Q: What does PBEsol at r2SCAN's lattice give for a defect pair of substitutional C and substitutional Bi (C(Si)–Bi(Si)) in elemental silicon-I (charge -1, Cs but nearly C3v symmetry, local vibrational mode: the highest of 2)?
A: The harmonic wavenumber (64-site cell, one k-point) is 764 cm-1.

Task: estimate the r2SCAN+rVV10 result for the band of the symmetric C-H stretch of CH3 bonded to Si (8 modes per cell) on α-cristobalite SiO2(101) with 4.9 Si-CH3 per nm² (1.6 nm² cell) (remark: such values missed their lab check in r2SCAN+rVV10).
Answer: harmonic wavenumber (intensity-weighted mean) 3029 cm-1, anharmonic wavenumber (Morse estimate) 2903 cm-1 and harmonic wavenumber with D in place of H 2177 cm-1